Simulation summary

formula & symmetry & case & method & computed energy gap between occupied and unoccupied states [eV] \\
\hline
GeSb2Te4 & R3m & B substituting for Sb (site 1 of 2), 1 in 8 & optB88-vdW & 0.090 \\
In$_{6}$GaSb$_{7}$ & P1 & - & TM & 0.029 \\
HgZn$_{7}$S$_{4}$Te$_{4}$ & P3m1 & $\mathrm{Bi_{Te}}$ center (site 4 of 4), substitution level 1/12 & r2SCAN+D3(BJ) & 0.000 \\
pilsenite (Bi$_{4}$Te$_{3}$) & - & - & DFT-LDA & 0.000 \\